DFT (PBEsol) gives Pt₂B (Pnnm) a formation energy from the elements of -0.3 eV/atom.